DFT-r2SCAN predicts that titanium tantalum sulfide (TiTa2S4) (space group C2/m, No. 12) has a single-crystal elastic constant C46 of 13.7 GPa.

DFT-r2SCAN gives Cu4Au3Al intermetallic (space group Immm, No. 71) a single-crystal elastic constant C44 of 59.0 GPa, a single-crystal elastic constant C55 of 70.0 GPa and a single-crystal elastic constant C66 of 63.4 GPa.